SevenNet-0 (machine-learned potential) gives Ga5Al3N3SbAs4 [#156] (remark: doubtful: the cell and its end members may not have kept one structure) an alloy formation enthalpy from the P3m1 parent compounds Ga5Al3N3As5 and Ga5Al3N3Sb5 of 8.596 meV atom⁻¹.